DFT results

Ga2AlP2As (Cm), (010) surface, 7.8 Å film
functional: PBE
IP: 5.34 eV

scandium aluminate (R32, no. 155), germanium replacing aluminum, substitution level 1/8
functional: PBEsol
net μ_spin per cell: 0.987 μB
highest spin moment of any atom: 0.196 μB

Bi2Sb2SeTe5 (Pm), sheet, 1 layer
functional: rev-vdW-DF2
remark: doubtful
conduction band minimum below the vacuum level: 4.52 eV

phenacite-type germanium(IV) nitride, neutral germanium-site vacancy, 28-site supercell
functional: r²SCAN+D3(BJ)
computed largest energy gap near the Fermi level: 0.493 eV
computed gap between the highest occupied and lowest unoccupied levels: 0.481 eV

Ba2SrTi3O9 (Pmm2), neutral O vacancy (site 1 of 6), 30-atom cell
functional: optB88-vdW
remark: doubtful: the moment doesn't fit the electron count, so bands are partly filled on this k-mesh
net μ_spin per cell: 1.533 μB
highest spin moment of any atom: 0.381 μB

CoNiCu (P3m1)
functional: PBEsol
lattice constant a: 2.463 Å
unit-cell parameter c: 6.101 Å

iron (I4/mmm, no. 139), neutral interstitial hydrogen, 32-atom supercell, referenced to the pure elements
functional: PBE
ΔEf: 0.19 eV

Hg2ZnSe3 (C2, no. 5)
functional: r2SCAN
lattice constant a: 6.791 Å
b-axis lattice constant: 4.649 Å
unit-cell parameter c: 9.788 Å
lattice angle β of the conventional cell: 95.60 degrees

Cd (Fm-3m), (001) surface, 13.5 Å film
functional: revPBE+D3(BJ)
remark: doubtful
density of states within about 0.2 eV of the Fermi energy: 0.365 states/eV per atom

NbB2, (11-20) film, about 9 Å thick
functional: PBE
electron work function: 4.79 eV

AlBN2 (P-4m2, no. 115), lead replacing aluminum, substitution level 1/8
functional: LDA
remark: doubtful: it includes the strain energy of another functional's geometry
substitutional energy: 8.57 eV

CaCdPb (P-62m, no. 189), scandium replacing calcium, x_Sc = 16.7%
functional: PBEsol
lattice constant a: 7.656 Å
unit-cell parameter c: 4.705 Å
mean dopant–neighbour distance over the 15 closest atoms: 3.555 Å
atomic volume change ΔΩ/Ω0: -1.722 %